[VO(C2O4)(H2O)3] in water, distorted octahedral, doublet, ligand bound by 2 carboxyl O; ligand, in any protonation state: oxalate
functional: B3LYP-D4/C-PCM with no outer waters
d(O–H) of the most positively charged hydrogen: 0.972 Å
vibrational ZPE: 274.7 kJ/mol
coordination number of V: 6

aqueous [VF(OH)2(H2O)3], octahedral, triplet
functional: B3LYP-D4/C-PCM with no outer waters
d(O–H) of the most positively charged hydrogen: 0.971 Å
vibrational ZPE: 265.2 kJ/mol
coordination number of V: 6

aqueous species Fe(C3H4N2)3(H2O)3³⁺, octahedral, sextet, ligand bound by 3 ring N, protonated at ring N ×3; ligand, in any protonation state: imidazole
functional: B3LYP-D4/C-PCM with no outer waters
d(O–H) of the most positively charged hydrogen: 0.972 Å
vibrational ZPE: 774.5 kJ/mol
coordination number of Fe: 6

aqueous species Ce(C5H7O2)(H2O)6³⁺, square antiprismatic, singlet, ligand bound by 2 carbonyl O; ligand, in any protonation state: acetylacetonate
functional: B3LYP-D4/C-PCM with no outer waters
d(O–H) of the most positively charged hydrogen: 0.972 Å
vibrational ZPE: 669.7 kJ/mol
coordination number of Ce: 8

[Zn(C6H5N3)2(H2O)4]²⁺(aq), octahedral, singlet, ligand bound by 2 ring N, protonated at ring N ×2; ligand, in any protonation state: benzotriazole
functional: B3LYP-D4/C-PCM with no outer waters
d(O–H) of the most positively charged hydrogen: 0.971 Å
vibrational ZPE: 826.8 kJ/mol
coordination number of Zn: 6

aqueous species TiCl5(H2O)²⁻, S = 1/2 state in an octahedral environment
functional: B3LYP-D4/C-PCM with no outer waters
d(O–H) of the most positively charged hydrogen: 0.972 Å
vibrational ZPE: 77.5 kJ/mol
coordination number of Ti: 6

[Zr(C5H7O2)2(OH)2] in water, distorted octahedral, singlet, ligand bound by 4 carbonyl O; ligand, in any protonation state: acetylacetonate
functional: B3LYP-D4/C-PCM with no outer waters
d(O–H) of the most positively charged hydrogen: 0.966 Å
vibrational ZPE: 646.4 kJ/mol
coordination number of Zr: 6

[Bi(NH2OH)(OH)(H2O)6]²⁺(aq), distorted dodecahedral, singlet, ligand bound by 1 amine N, protonated at O on N; ligand, in any protonation state: hydroxylamine
functional: B3LYP-D4/C-PCM with no outer waters
d(O–H) of the most positively charged hydrogen: 0.972 Å
vibrational ZPE: 523.2 kJ/mol
coordination number of Bi: 8

[Zr(C4H2O4)(OH)2(H2O)2] in water, distorted octahedral, singlet, ligand bound by 2 carboxyl O; ligand, in any protonation state: maleate
functional: B3LYP-D4/C-PCM with no outer waters
d(O–H) of the most positively charged hydrogen: 0.972 Å
vibrational ZPE: 346.8 kJ/mol
coordination number of Zr: 6

[Sc(C6H4O2)(H2O)4]⁺(aq), octahedral, singlet, ligand bound by 2 phenolic O; ligand, in any protonation state: catecholate
functional: B3LYP-D4/C-PCM with no outer waters
d(O–H) of the most positively charged hydrogen: 0.971 Å
vibrational ZPE: 478.0 kJ/mol
coordination number of Sc: 6

aqueous [BaF(OH)(H2O)4], roughly pentagonal pyramidal, singlet
functional: B3LYP-D4/C-PCM with no outer waters
d(O–H) of the most positively charged hydrogen: 0.970 Å
vibrational ZPE: 275.6 kJ/mol
coordination number of Ba: 6

aqueous [Ru(C6H5O7)(OH)(H2O)2], octahedral, triplet, ligand bound by 1 alcohol O and 2 carboxyl O, protonated at carboxyl O; ligand, in any protonation state: citrate
functional: B3LYP-D4/C-PCM with no outer waters
d(O–H) of the most positively charged hydrogen: 0.974 Å
vibrational ZPE: 480.6 kJ/mol
coordination number of Ru: 6

aqueous [Ba(C2HO4)(H2O)7]⁺, tricapped trigonal prismatic, singlet, ligand bound by 2 carboxyl O, protonated at carboxyl O; ligand, in any protonation state: oxalate
functional: B3LYP-D4/C-PCM with no outer waters
d(O–H) of the most positively charged hydrogen: 0.985 Å
vibrational ZPE: 518.4 kJ/mol
coordination number of Ba: 9

[Ga(H2PO4)3(H2O)3] in water, octahedral, singlet, ligand bound by 3 phosphoryl O, protonated at phosphoryl O ×6; ligand, in any protonation state: phosphate
functional: B3LYP-D4/C-PCM with no outer waters
remark: a structure keeps a stray imaginary mode
d(O–H) of the most positively charged hydrogen: 0.973 Å
vibrational ZPE: 507.8 kJ/mol
coordination number of Ga: 6

[Zn(C2H3O2)3(H2O)3]⁻(aq), octahedral, singlet, ligand bound by 3 carboxyl O; ligand, in any protonation state: acetate
functional: B3LYP-D4/C-PCM with no outer waters
d(O–H) of the most positively charged hydrogen: 0.970 Å
vibrational ZPE: 595.8 kJ/mol
coordination number of Zn: 6

[Mg(C3H2O4)(OH)(H2O)3]⁻(aq), octahedral, singlet, ligand bound by 2 carboxyl O; ligand, in any protonation state: malonate
functional: B3LYP-D4/C-PCM with no outer waters
d(O–H) of the most positively charged hydrogen: 0.970 Å
vibrational ZPE: 364.3 kJ/mol
coordination number of Mg: 6

[Co(C2O4)(OH)(H2O)3] in water, octahedral, singlet, ligand bound by 2 carboxyl O; ligand, in any protonation state: oxalate
functional: B3LYP-D4/C-PCM with no outer waters
d(O–H) of the most positively charged hydrogen: 0.974 Å
vibrational ZPE: 309.3 kJ/mol
coordination number of Co: 6

[Ir(C6H5N3)(OH)(H2O)4]²⁺(aq), octahedral, singlet, ligand bound by 1 ring N, protonated at ring N; ligand, in any protonation state: benzotriazole
functional: B3LYP-D4/C-PCM with no outer waters
d(O–H) of the most positively charged hydrogen: 0.975 Å
vibrational ZPE: 595.4 kJ/mol
coordination number of Ir: 6

[Ce(C10H13N2O8)(H2O)2] in water, distorted dodecahedral, doublet, ligand bound by 2 amine N and 4 carboxyl O, protonated at carboxyl O; ligand, in any protonation state: ethylenediaminetetraacetate
functional: B3LYP-D4/C-PCM with no outer waters
d(O–H) of the most positively charged hydrogen: 0.978 Å
vibrational ZPE: 774.3 kJ/mol
coordination number of Ce: 8

aqueous [Ru(C3H4N2)2(OH)(H2O)3]²⁺, octahedral, doublet, ligand bound by 2 ring N, protonated at ring N ×2; ligand, in any protonation state: pyrazole
functional: B3LYP-D4/C-PCM with no outer waters
d(O–H) of the most positively charged hydrogen: 0.973 Å
vibrational ZPE: 626.7 kJ/mol
coordination number of Ru: 6

[Bi(C5H7O2)(OH)(H2O)2]⁺(aq), roughly square pyramidal, singlet, ligand bound by 2 carbonyl O; ligand, in any protonation state: acetylacetonate
functional: B3LYP-D4/C-PCM with no outer waters
d(O–H) of the most positively charged hydrogen: 0.972 Å
vibrational ZPE: 449.8 kJ/mol
coordination number of Bi: 5

[MoO2(C3H2O4)(C3H3O4)(H2O)]⁻(aq), distorted octahedral, singlet, ligand bound by 3 carboxyl O, protonated at carboxyl O; ligand, in any protonation state: malonate
functional: B3LYP-D4/C-PCM with no outer waters
d(O–H) of the most positively charged hydrogen: 0.970 Å
vibrational ZPE: 398.4 kJ/mol
coordination number of Mo: 6